Calculated properties

[LDA] Ba6N2BiAs (space group Fm-3m, cubic): calculated bandgap energy = 0.00 eV
[PBE] Ni (space group Fm-3m), (001) surface, 3.5 Å film: average DOS within approximately ±0.2 eV of the Fermi level = 1.599 states/eV per atom, near-EF spin polarization = -75.66 %, maximum local spin moment = 0.692 μB
[HSE03] hexagonal antiperovskite Ba3NBi: calculated bandgap energy = 1.17 eV
[r2SCAN] LaRhGe3 (space group I4mm), (100) surface, 4.4 Å film: work function = 4.23 eV